Computed values

Bi3TeS6 (space group No. 11), (001) facet by BEEF-vdW, on RPBE's structures -> ΔE_ads of H* (DFT, BEEF-vdW) 0.33 eV
Zr2N (space group No. 141), (001) facet, slab: large by BEEF-vdW, on RPBE's structures -> ΔE_ads of H* (DFT, BEEF-vdW) -0.58 eV
Sr3Ni2In3 (space group No. 63), (010) facet, slab: large by BEEF-vdW, on RPBE's structures -> ΔE_ads of H* (DFT, BEEF-vdW) -0.36 eV
Au4In3Sb (space group No. 25), (111) facet by BEEF-vdW, on RPBE's structures -> ΔE_ads of H* (DFT, BEEF-vdW) 0.57 eV, ΔE_CO* (BEEF-vdW) -0.06 eV, BEEF-vdW adsorption energy difference E_ads(H) − E_ads(CO) 0.63 eV
Pt7InGe2 (space group I4/mmm), (116) surface by BEEF-vdW, on RPBE's structures -> ΔE_ads of H* (DFT, BEEF-vdW) -0.46 eV, ΔE_OOH* (BEEF-vdW) 3.45 eV, BEEF-vdW adsorption energy difference E_ads(H) − E_ads(OOH) -3.91 eV
Fe7Co4Ga (space group P-1), (001) surface by BEEF-vdW, on RPBE's structures -> ΔE_ads of H* (DFT, BEEF-vdW) -0.47 eV, ΔE_ads of Cl* (DFT, BEEF-vdW) -1.54 eV, ΔE_H* − ΔE_Cl* from BEEF-vdW 1.08 eV
PdGeTe (space group No. 29), (010) facet by BEEF-vdW, on RPBE's structures -> ΔE_ads of H* (DFT, BEEF-vdW) 0.40 eV, ΔE_ads of S* (DFT, BEEF-vdW) 0.08 eV, ΔE_H* − ΔE_S* from BEEF-vdW 0.32 eV
Ti3Si2 (space group No. 127), (211) facet by BEEF-vdW, on RPBE's structures -> ΔE_ads of H* (DFT, BEEF-vdW) -1.14 eV, ΔE_ads of S* (DFT, BEEF-vdW) -3.17 eV, ΔE_H* − ΔE_S* from BEEF-vdW 2.03 eV
Mo2CoB2 (space group No. 71), (112) facet by BEEF-vdW, on RPBE's structures -> ΔE_ads of H* (DFT, BEEF-vdW) -0.65 eV, ΔE_CO* (BEEF-vdW) -1.66 eV, BEEF-vdW adsorption energy difference E_ads(H) − E_ads(CO) 1.01 eV
211 MAX phase Ta2AlC, (0001) facet by BEEF-vdW, on RPBE's structures -> ΔE_ads of H* (DFT, BEEF-vdW) -1.07 eV
CrB-type NbB, (010) facet by BEEF-vdW, on RPBE's structures -> ΔE_ads of H* (DFT, BEEF-vdW) -0.82 eV, ΔE_OH* (BEEF-vdW) -1.82 eV, BEEF-vdW adsorption energy difference E_ads(H) − E_ads(OH) 1.00 eV
Ni3Ga3Al4 (space group Im-3m), (110) surface by BEEF-vdW, on RPBE's structures -> ΔE_ads of H* (DFT, BEEF-vdW) -0.26 eV, ΔE_CO* (BEEF-vdW) -1.48 eV, BEEF-vdW adsorption energy difference E_ads(H) − E_ads(CO) 1.23 eV
Hf4N3 (space group No. 160), (10-11) facet by BEEF-vdW, on RPBE's structures -> ΔE_ads of H* (DFT, BEEF-vdW) -1.17 eV
Ti3V2Si3 (space group No. 193), (0001) facet by BEEF-vdW, on RPBE's structures -> ΔE_ads of H* (DFT, BEEF-vdW) -1.23 eV, ΔE_OH* (BEEF-vdW) -2.33 eV, BEEF-vdW adsorption energy difference E_ads(H) − E_ads(OH) 1.10 eV
HoFeSi3 (space group No. 107), (112) facet by BEEF-vdW, on RPBE's structures -> ΔE_ads of H* (DFT, BEEF-vdW) -0.55 eV, ΔE_CH3* (BEEF-vdW) 0.00 eV, BEEF-vdW adsorption energy difference E_ads(H) − E_ads(CH3) -0.55 eV
HfIrCu (space group No. 63), (130) facet by BEEF-vdW, on RPBE's structures -> ΔE_ads of H* (DFT, BEEF-vdW) -0.48 eV
MoAlB MAB phase (space group Cmcm), (010) surface by BEEF-vdW, on RPBE's structures -> ΔE_ads of H* (DFT, BEEF-vdW) -0.66 eV, ΔE_CO* (BEEF-vdW) -1.42 eV, BEEF-vdW adsorption energy difference E_ads(H) − E_ads(CO) 0.76 eV
Zr2WSi2 (space group P4/mbm), (201) surface by BEEF-vdW, on RPBE's structures -> ΔE_ads of H* (DFT, BEEF-vdW) -1.13 eV
FeCo5Al4 (space group No. 123), (110) facet by BEEF-vdW, on RPBE's structures -> ΔE_ads of H* (DFT, BEEF-vdW) -0.53 eV, ΔE_CH3* (BEEF-vdW) 0.50 eV, BEEF-vdW adsorption energy difference E_ads(H) − E_ads(CH3) -1.02 eV